DFT results

a-SiO₂ slab with 4.1 surface OH per nm², reaction O-H* + MoO2Cl2 → O-MoO2Cl* + HCl at a full inhibitor layer of trimethoxy(phenyl)silane (bound by SiPh(OMe)3 + H* → SiC8H11O2* + CH4O; 2.1 per nm²), less one molecule per cell,, 1.45 nm² supercell, gas pressure 10 Pa / transition-state theory on optB88-vdW//r2SCAN+rVV10 (remark: not checked against measurements; one patch of a glass that a learned potential made; the reference layer relaxed to a lower form; the slab has a lower form; with estimated vibrations) / activation energy of the reaction from the adsorbed state, from the local Arrhenius slope at 400 °C 0.87 eV / lg(k/s⁻¹) for the reaction starting from the adsorbed state, 400 °C 6.7 / common logarithm of the rate coefficient for the reverse process (per second) at 400 °C 10.7 / Arrhenius desorption energy E_des of the gaseous product, T = 400 °C 0.39 eV / lg(k_des/s⁻¹) for gaseous product desorption, T = 400 °C 12.5 / log10 of the reactive sticking probability at 400 °C -3.1